First-principles data

With r²SCAN, we obtain for Ga$_4$AlPN$_3$Sb (Cm) (remark: doubtful) a N(E) within ~0.4 eV of E$_F$ of 0.086 states/eV per atom.
With vdW-DF2, we obtain for V$_3$Ta$_2$WC$_6$ (P4mm) a N(E) within ~0.4 eV of E$_F$ of 0.498 states/eV per atom.
With MS-PBEl, we obtain for Ca$_2$Pt$_3$Au$_3$Al$_4$ (Cmmm) (remark: doubtful) a N(E) within ~0.4 eV of E$_F$ of 0.427 states/eV per atom.
With r²SCAN+rVV10+SOC, we obtain for Rh3Pt6Zn2Cd (C2/m) a N(E) within ~0.4 eV of E$_F$ of 0.730 states/eV per atom and a RhPt$_2$Zn–RhPt$_2$Cd mixing energy (Cmmm endmembers as reference) of 5.713 meV/atom.
With rev-vdW-DF2, we obtain for Nb$_2$TiSnS$_8$ (P-1) (under uniaxial strain of +1.5% in the [001] direction) a N(E) within ~0.4 eV of E$_F$ of 0.429 states/eV per atom.
Calculations on PtNi3Ge2 (P4mm) with PBEsol+SOC yield a N(E) within ~0.4 eV of E$_F$ of 0.287 states/eV per atom.
With OFR2, we obtain for AuGeSb (P213) (on the lattice of AuSnSb) a N(E) within ~0.4 eV of E$_F$ of 0.460 states/eV per atom.
Calculations on ScCoIr2B2 (Cccm) (+2% biaxial strain in the (010) plane, other dimensions held) with r²SCAN+SOC yield a N(E) within ~0.4 eV of E$_F$ of 0.435 states/eV per atom, a total energy per atom referenced to zero strain of 16.80 meV/atom and a half-trace of the in-plane stress tensor (compression negative) of 10.69 GPa.
With PBEsol+SOC, we obtain for FePt$_4$Ni$_4$ (I4/mmm) a N(E) within ~0.4 eV of E$_F$ of 1.098 states/eV per atom, a maximum atom-resolved spin moment of 2.937 μ_B and a maximum absolute local orbital moment of 0.059 μ_B.
Calculations on Ga$_7$NP$_3$Bi$_3$ (R3m) with r²SCAN yield a N(E) within ~0.4 eV of E$_F$ of 0.176 states/eV per atom.
With rev-vdW-DF2, we obtain for TaNbPt$_2$Pd$_8$ (C2/m) a N(E) within ~0.4 eV of E$_F$ of 0.670 states/eV per atom.
With SOGGA, we obtain for In$_4$Ni$_4$BiSb$_3$ (P-43m) a N(E) within ~0.4 eV of E$_F$ of 0.417 states/eV per atom and an InNiSb–InNiBi mixing energy (F-43m endmembers as reference) of 1.883 meV/atom.
Calculations on Ti$_6$NbMoC$_4$ (R3m) with r²SCAN yield a N(E) within ~0.4 eV of E$_F$ of 0.687 states/eV per atom.
Calculations on Ga$_4$Al$_3$N$_5$AsP (Cm) with DFT-LDA yield a N(E) within ~0.4 eV of E$_F$ of 0.062 states/eV per atom.
Calculations on PtPbS (Pca2$_1$) with DFT-LDA yield a N(E) within ~0.4 eV of E$_F$ of 0.184 states/eV per atom.
With r²SCAN, we obtain for ZrRu$_2$Sn (Fm-3m) a N(E) within ~0.4 eV of E$_F$ of 0.199 states/eV per atom.